We ran DD-r2SCAN + one-dimensional multiphonon theory with HSE06 coupling on an indium–oxygen divacancy in ZnGaInO4 (P2/m) (with its cations ordered, on the In site with 6 O neighbours at a mean 2.19 Å and the O site with 3 In + 1 Zn neighbours at a mean 2.12 Å, net spin 2 μB at charge +1 and 1 μB at charge 0) (remark: one charge is never the lowest (negative U); from an extrapolated curve; other routes probably dominate; such values missed their lab check badly, and real capture can be far faster) and found that its electron trapping cross-section at 300 K, direct multiphonon mechanism, trap charge +1 before capture is 2.7e-20 cm².
When a germanium-vacancy complex in Si (net spin 1 μB at charge +1 and 0 μB at charge 0) is calculated with HISS + one-dimensional multiphonon theory with HSE06 coupling (remark: the spin is unsure; a lower electronic state was found; the carrier changes its orbital on the way; from an extrapolated curve; other routes probably dominate; such values missed their lab check badly, and real capture can be far faster), the electron trapping cross-section at 300 K, direct multiphonon mechanism, trap charge +1 before capture is 4.5e-15 cm².
When a hafnium-site vacancy in HfSiO4 (I41/amd) (net spin 1 μB at charge -3 and 0 μB at charge -4) is calculated with r2SCAN + one-dimensional multiphonon theory with HSE06 coupling (remark: one charge is never the lowest (negative U); less sure for a partly filled level; a real capture probably passes through an excited state; from an extrapolated curve; other routes probably dominate; near or past the s-wave limit, so it only shows fast capture; such values missed their lab check badly, and real capture can be far faster), the hole capture cross-section σ_p at 300 K via direct multiphonon emission, defect charge q = -4 before capture is 2e-15 cm².
When Sn on Si's site in Si2N2O (Cmc21) (net spin 1 μB at charge -1 and 0 μB at charge -2) is calculated with HSE06 + one-dimensional multiphonon theory (remark: one charge is never the lowest (negative U); one vibration describes it poorly; such values missed their lab check badly, and real capture can be far faster), the electron trapping cross-section at 300 K, direct multiphonon mechanism, trap charge -1 before capture is 4.1e-18 cm², the electron trapping cross-section at 150 K, direct multiphonon mechanism, trap charge -1 before capture is 3.7e-19 cm², the electron trapping cross-section at 450 K, direct multiphonon mechanism, trap charge -1 before capture is 1.3e-17 cm², the direct multiphonon rate coefficient for electron capture at T = 300 K into the defect with initial charge q = -1 is 7.1e-11 cm³/s and the E_σ for electron capture near 300 K, initial charge state q = -1 is 0.08 eV.
We ran DD-r2SCAN + one-dimensional multiphonon theory with HSE06 coupling on Pt on Hf's site in HfZrO4 (Pc) (net spin 1 μB at charge -1 and 0 μB at charge -2, in a metastable form at charge -2) (remark: one vibration describes it poorly; the host also self-traps holes; other routes probably dominate; depends on where the coupling is taken; such values missed their lab check badly, and real capture can be far faster) and found that its hole capture cross-section σ_p at 300 K via direct multiphonon emission, defect charge q = -2 before capture is 2.6e-24 cm².
We ran HISS + one-dimensional multiphonon theory with HSE06 coupling on a molybdenum dopant on a zirconium site in monoclinic ZrO2 (P21/c) (net spin 2 μB at charge 0 and 3 μB at charge -1) (remark: from an extrapolated curve; such values missed their lab check badly, and real capture can be far faster) and found that its electron trapping cross-section at 300 K, direct multiphonon mechanism, trap charge 0 before capture is 6.2e-16 cm².
When a pair made of a phosphorus dopant on a silicon site and a hydrogen interstitial defect in 4H-SiC (on the hexagonal site of Si, net spin 1 μB at charge +1 and 0 μB at charge 0, in a metastable form at charge +1) is calculated with HSE06 + one-dimensional multiphonon theory (remark: one charge is never the lowest (negative U); such values missed their lab check badly, and real capture can be far faster), the hole capture cross-section σ_p at 300 K via direct multiphonon emission, defect charge q = 0 before capture is 7.9e-16 cm², the hole capture cross-section σ_p at 150 K via direct multiphonon emission, defect charge q = 0 before capture is 1.2e-15 cm², the hole capture cross-section σ_p at 450 K via direct multiphonon emission, defect charge q = 0 before capture is 6e-16 cm², the direct multiphonon hole capture coefficient at 300 K for the defect in charge state 0 is 7.2e-09 cm³/s and the thermal activation energy of σ_p near 300 K, hole capture by the defect in charge state 0 is -0.02 eV.
We ran r2SCAN + one-dimensional multiphonon theory with HSE06 coupling on a phosphorus dopant on an aluminum site in alpha-Al2O3 (R-3c) (net spin 1 μB at charge -1 and 0 μB at charge -2) (remark: such values missed their lab check badly, and real capture can be far faster) and found that its electron trapping cross-section at 300 K, direct multiphonon mechanism, trap charge -1 before capture is 6.5e-18 cm².
When a gallium dopant on a phosphorus site in InP (net spin 1 μB at charge -1 and 0 μB at charge -2) is calculated with HISS + one-dimensional multiphonon theory with HSE06 coupling (remark: other routes probably dominate; such values missed their lab check badly, and real capture can be far faster), the electron trapping cross-section at 300 K, direct multiphonon mechanism, trap charge -1 before capture is 9.2e-18 cm².
When a titanium interstitial defect in m-HfO2 (net spin 0 μB at charge 0 and 1 μB at charge -1) is calculated with DD-r2SCAN + one-dimensional multiphonon theory with HSE06 coupling (remark: the spin is unsure; a lower electronic state was found; from an extrapolated curve; such values missed their lab check badly, and real capture can be far faster), the electron trapping cross-section at 300 K, direct multiphonon mechanism, trap charge 0 before capture is 2.2e-14 cm².
When a titanium dopant on a gallium site in GaAs (net spin 1 μB at charge 0 and 2 μB at charge -1) is calculated with DD-r2SCAN + one-dimensional multiphonon theory with HSE06 coupling (remark: such values missed their lab check badly, and real capture can be far faster), the electron trapping cross-section at 300 K, direct multiphonon mechanism, trap charge 0 before capture is 4e-18 cm².
We ran HSE06 + one-dimensional multiphonon theory on an oxygen-site vacancy in bixbyite Y2O3 (net spin 0 μB at charge 0 and 1 μB at charge -1) (remark: depends on where the coupling is taken; such values missed their lab check badly, and real capture can be far faster) and found that its electron trapping cross-section at 300 K, direct multiphonon mechanism, trap charge 0 before capture is 1.6e-18 cm², its electron trapping cross-section at 150 K, direct multiphonon mechanism, trap charge 0 before capture is 1.1e-18 cm², its electron trapping cross-section at 450 K, direct multiphonon mechanism, trap charge 0 before capture is 2.1e-18 cm², its direct multiphonon rate coefficient for electron capture at T = 300 K into the defect with initial charge q = 0 is 2.6e-11 cm³/s and its E_σ for electron capture near 300 K, initial charge state q = 0 is 0.02 eV.